With DFT-LDA, we obtain for the (001) surface plane of rock-salt titanium carbide (8.6 Å film) a mean density of states in a window of roughly ±0.2 eV centred on E_F of 0.180 states/eV per atom. With DFT (PBE), we obtain for the (10-10) surface plane of dihafnium sulfide [No. 194] (11.7 Å film) a specific surface energy of 2.03 J m-2. With r2SCAN meta-GGA, we obtain for the (110) surface plane of zinc-blende gallium antimonide (11.0 Å film) an average nearest-neighbor distance of 2.643 Å, a slab thickness between the outermost nuclei of 9.204 Å and a minimum interatomic distance of 2.625 Å. With LAK, we obtain for silica [No. 9] a computed band gap E_g of 5.98 eV. As measured, SiO2 (amorphous, fused silica) has a band gap of 9.0 eV (298 K). With PBE+D3(BJ), we obtain for a sheet of Ga4TeSe2S [No. 10] (1 layer) a formation energy per atom of -0.46 eV/atom. With r2SCAN meta-GGA, we obtain for a (11-20) film of MoC (about 7 Å thick) a mean density of states in a window of roughly ±0.2 eV centred on E_F of 0.413 states/eV per atom. Calculations on NiSnSb2 [No. 160] with DFT (PBE) yield an incompressibility of 50 GPa. With DFT (PBE), we obtain for KRb3SeS4 [R3m] an effective mass of electrons of 1.92 m₀.